Computed values

According to PBE0-D3(BJ), the gas-phase reaction Rh(thd)(C2H4)2 → Rh(thd)(C2H4) + C2H4 (thd: 2,2,6,6-tetramethyl-3,5-heptanedionato) has a Rh-C bond distance to the departing ligand in the reactant complex of 2.101 Å, a total Wiberg-Mayer bond order to the leaving ligand of 1.09, a q_Bader(leaving ligand) in the reactant of -0.06 e and a D_e (frozen fragment geometries) of 230 kJ/mol.
According to PBE0-D3(BJ), the gas-phase reaction RhCl(CO)2 → RhCl(CO) + CO has a Rh-C bond distance to the departing ligand in the reactant complex of 1.854 Å, a total Wiberg-Mayer bond order to the leaving ligand of 0.97, a relaxed force constant of the bond that breaks of 308 N/m, a q_Bader(leaving ligand) in the reactant of -0.08 e and a D_e (frozen fragment geometries) of 254 kJ/mol.
According to PBE0-D3(BJ), the gas-phase reaction Rh(CO)3 → Rh(CO)2 + CO has a Rh-C bond distance to the departing ligand in the reactant complex of 1.935 Å, a total Wiberg-Mayer bond order to the leaving ligand of 0.80, a relaxed force constant of the bond that breaks of 206 N/m, a q_Bader(leaving ligand) in the reactant of -0.13 e and a D_e (frozen fragment geometries) of 159 kJ/mol.